Simulation summary

With r²SCAN+rVV10, we obtain for NbW2S6 in Cm a ρ of 6.537 g/cm3, an average distance from each atom to its closest neighbor of 2.412 Å, a lattice parameter along the a axis of 12.32 Å, a unit-cell parameter b of 3.235 Å, a unit-cell edge length c of 9.641 Å and an interaxial angle β in the conventional cell of 120.3 deg.